{"compound": "wurtzite AlN", "system": "pair made of gallium at the aluminum position and an aluminum vacancy (Ga_Al–V_Al), charge 0, spin 3/2, about Cs symmetry, nucleus: Al with 4 N at 1.86 to 1.89 Å, 3.76 Å from the atom with the most spin, mean of 2 alike", "method": "DD-PBE0 on HSE06 geometries", "remark": "the isotropic part lacks core polarization", "²⁷Al Fermi contact coupling A_iso [MHz]": -8.20, "²⁷Al anisotropic hyperfine constant b (A∥ = a + 2b) [MHz]": 0.44}
{"compound": "substitutional aluminum (Al_Hf) near the interface in an amorphous HfO2-on-Al2O3 stack, both layers amorphous", "system": "a-HfO2 side, 2.2 Å from interface 2, site with 6 O nearest neighbors", "method": "TASK", "remark": "one site in one model; a metastable level in HSE06; not converged with the cell's size; the same calculation in HSE06 missed its lab check", "E(0/-1) − E_V, with E_V of amorphous HfO2 [eV]": 0.72}
{"compound": "Si0.5Ge0.5(100) with all dimers as OH–Si–Ge–H, alternating in orientation along the row", "system": "surface Ge atom (bonded to 3 Si, and to Sn of the adsorbate; 1.5 Å below the adsorbate-free surface's top heavy atom) beside reacted Sn(NMe2)4 (turned into C8H26N4Sn (with H2 from the slab, on Ge)), θ = 0.82 nm⁻²", "method": "HSE06 ΔSCF on r2SCAN+rVV10 geometries", "remark": "its lab check passed, but had no case like this; one random arrangement of the alloy; a 3p hole stands in for the 3d one; other products may be lower", "Ge 3d5/2 core-level binding energy (CLBE, from the surface's pre-adsorption vacuum level, aligned to one measured peak) [eV]": 33.63, "Ge 3d5/2 BE shift from the substrate signal [eV]": 0.21}
{"compound": "reaction MoO2(acac)2* → MoO(acac)2* + O* on Mo(321) precovered with 5.4 CO per nm²", "system": "1.67 nm² cell, acac: acetylacetonate", "method": "RPBE//rev-vdW-DF2", "remark": "the surface itself rearranges; the layer rearranges into a higher form than its reference, and a lower one may exist", "transition-state energy relative to the adsorbed reactant [eV]": 0.29, "apparent activation energy relative to the gas-phase reactant [eV]": -0.88}
{"compound": "polar orthorhombic (Pca21) ZrO2 with Al on 6.25% of the cation sites and Ta on 6.25% of the cation sites", "system": "(001) film at 0% biaxial strain, one quasi-random Zr28Al2Ta2O64 cell, uniform polarization reversal with oxygen crossing the cation planes, through Pbcm", "method": "DFT-LDA", "remark": "not checked against measurements", "energy barrier for polarization reversal [meV per formula unit]": 127.8, "energy difference between the reversed and initial states at fixed dopant positions [meV per formula unit]": 3.0, "spontaneous polarisation along c, taken as half the switched charge [μC/cm²]": 72.8}
{"compound": "TiO2 (anatase, (101) surface, no adsorbates)", "system": "ordered monolayer of the alcohol C8H18O (R-OH → RO* + H*, R = octyl, H* on a surface anion)", "method": "rev-vdW-DF2", "remark": "not checked against measurements; a small difference, which magnifies errors; at one density or more, protons moved, so the layer isn't quite the equation's product", "reaction energy per additional molecule as coverage goes from 2.58 to 3.45 nm⁻² (negative if favourable) [eV]": -1.5}
{"compound": "amorphous mixed oxide of indium, gallium and zinc in the atomic proportions 1:4:1", "system": "O atom (neighbours Ga at 1.85 Å (which has 4 O), Zn at 1.89 Å (4 O), In at 2.05 Å (5 O); 3.82 Å from the defect) at an O vacancy (charge +2; the missing O was bonded to 1 In and 2 Ga; nearest metals Ga at 1.7 Å, Ga at 2.1 Å, In at 2.8 Å, Zn at 3.0 Å and Ga at 3.4 Å), 1 eV broadening applied, energy calibrant: measured ZnO peak", "method": "LAK with a full core hole on r2SCAN geometries", "remark": "not checked against measurements; a learned potential made the glass", "O K-edge XAS peak cross-section (1st of 4 peaks) [Mb]": 0.87, "σ_abs at O K-edge peak 2 of 4 [Mb]": 0.72, "peak absorption cross section σ_peak at the oxygen K edge (3rd peak out of 4) [Mb]": 0.66, "O K-edge XAS peak cross-section (peak 4 of 4) [Mb]": 0.65}
{"compound": "threefold-coordinated Ge atom with one dangling bond and three Ge neighbours, near the interface between HfO2 and Ge(001)", "system": "0.7 Å into the Ge from interface 2, the lower (001) face of Ge against HfO2, total charge 0, reaction: among the atoms of Ge• + HCl, a step that breaks Ge-Ge, Hf-O and O-H and forms Ge-H and Hf-Cl", "method": "r²SCAN", "remark": "one path at one site in one model; a more direct path may be much lower; more than one step, with one saddle converged; r2SCAN's zero-point terms may not suit the hybrids; not checked against measurements", "transition-state energy relative to the isolated neutral dangling bond and gas-phase HCl [eV]": 0.47}
{"compound": "hydroxylated monoclinic-HfO2(-111) carrying 2.3 terminal and 2.3 bridging OH/nm²", "system": "recoil ejection of Hf from the surface, kick along the outward normal to the Hf atom, which has 6 Hf-O bonds to the surface and lies 2.28 Å below the highest atom, 1.31 nm² cell at 0 K, one trajectory after a recoil of 22.24 eV, the departing fragment being the kicked atoms with any ligands that hung on them, less any that have broken away", "method": "r2SCAN molecular dynamics", "remark": "may be off, as the trajectory didn't conserve energy well", "peak force opposing the fragment's departure [eV/Å]": 8.00, "Δz at F_max for the departing fragment [angstrom]": 1.16}
{"compound": "gas-phase ion-pair formation e⁻ + Ge(dmae)2 → Ge(dmae)⁺ + dmae⁻ + e⁻", "system": "dmae: 2-dimethylaminoethoxo", "method": "r2SCAN-D4//ωB97X-D3(BJ)", "remark": "not checked against measurements", "minimum energy thermochemically required for the reaction at 0 K [eV]": 7.60}
{"compound": "pristine hexagonal La2O3(0001)", "system": "surface O atom (bonded to 4 La; 1.3 Å below the adsorbate-free surface's top heavy atom; one of 2 alike) beside reacted Si2Cl6 (split into Cl4Si2 (on La and O) and 2 × Cl (on La)), θ = 0.83 nm⁻²", "method": "HSE06 ΔSCF on r2SCAN+rVV10 geometries", "remark": "its lab check passed, but had no case like this; the substrate's O line converged slowly; other products may be lower; a little less sure, as it converged slowly", "O 1s BE shift from the substrate signal [eV]": -0.18}
{"compound": "O diffusion toward the bulk at the Ru(10-10) surface", "system": "weakest-bound atom of a 14.4 atoms/nm² O adlayer (10 per supercell), from its preferred adsorption site to its preferred subsurface site in the top 2.15 Å, others still adsorbed", "method": "BEEF-vdW on rescaled rev-vdW-DF2 geometries", "remark": "not checked against measurements; metastable, as a structure with a displaced host atom lies lower", "ZPE-uncorrected overall barrier [eV]": 0.65}
{"compound": "pristine In0.5Ga0.5As (110) facet", "system": "F atom (bonded to Ga and In of the surface) of reacted NF3 (split into F2N (on As) and F (on Ga and In)), θ = 0.69 nm⁻²", "method": "r2SCAN on r2SCAN+rVV10 geometries", "remark": "the alloy is an ordered stand-in; other products may be lower", "Bader charge on F in the ground state [e]": -0.79, "atoms-in-molecules (AIM) charge on F with the core vacancy present and its charge counted [e]": -0.06, "increase in the adsorbate's Bader electron population with the core hole (an overestimate of the charge transfer)": 0.24}
{"compound": "hydrogen interstitial near the heterointerface of an amorphous HfO2 film on amorphous In2O3", "system": "0.9 Å from interface 1 in a-In2O3, bonded to 1 O for q = +1 and to 2 In for q = -1", "method": "r²SCAN", "remark": "one site in one model; one charge is only metastable; its depth differs with its charge; the same calculation in HSE06 missed its lab check", "E(+1/-1) − E_V, with E_V of amorphous In2O3 [eV]": 2.82}
{"compound": "Ni(tmeda)Cl adsorbed on Al-terminated NiAl(100)", "system": "tmeda: tetramethylethylenediamine", "method": "RPBE//rev-vdW-DF2", "remark": "the same calculation in rev-vdW-DF2 missed its lab check", "formation energy E_f with respect to solid nickel and gaseous CH4, NH3, HCl and H2 [eV]": 4.80}
{"compound": "α-cristobalite SiO2(101) with a single-silanol density of 4.9 nm⁻²", "system": "band of the Si-O stretch of O bonded to Mo and Si (one mode per cell) at the reacting site after the step O-MoOCl3* + H2O → O-MoOCl2(OH)* + HCl (earlier: MoOCl4 binds at O-H and loses Cl as HCl), simulation cell of 1.6 nm²", "method": "GGA-PBEsol", "remark": "the product may have lower forms", "average length of the bonds undergoing the stretching vibration [angstrom]": 1.635}